DFT results

## VTiSi2 (Pmmm)
PET-MAD-S 1.6 (machine-learned potential) results
bulk modulus K: 148 GPa